First-principles data

crystal, case, theory, remark, formation energy with Fermi level in mid gap [eV]
t-ZrO₂, "substitutional copper impurity at the zirconium site, in the growth that favours it most", r²SCAN with HSE06 band edges, further charges may be stable, 1.27